a single adsorbed ruthenium atom on (111)-oriented copper strained 1.5% in biaxial tension was studied in RPBE (remark: the same calculation in r2SCAN+rVV10 missed its lab check on metal adatoms), where its adsorption energy from the free atom (negative if bound) equals -2.724 eV.